DFT results

Q: What does optB88-vdW//rev-vdW-DF2 give for the reaction Ir(MeCp)(chd)* → Ir(cyclo[CH2CHCHCHCHCH])(MeCp)* + H* on Ir(211) precovered with 7.7 NH per nm² (1.82 nm² cell, chd: 1,3-cyclohexadiene) (remark: the same calculation in rev-vdW-DF2 missed its lab check on clean surfaces' barriers; an adsorbate's ring lies on the surface, and has nearly left its metal; the barrier may be far too high, as the path may not begin at the reactant's lowest pose; the barrier may be too low, as DFT didn't follow the whole path; DFT didn't follow the whole path)?
A: The activation barrier from the adsorbed reactant is 1.55 eV.

Task: estimate the PBEsol ΔSCF on r²SCAN+rVV10 geometries result for a C atom (bonded to 3 H and Si; one of 3 alike) of intact adsorbed SiMe3Cl on pristine InP (110) facet (adsorption density 0.68 nm⁻²) (remark: its lab check passed, but had no case like this).
Answer: core-level C 1s binding energy (from the vacuum level of the adsorbate-free surface, calibrated to one measured line) 289.87 eV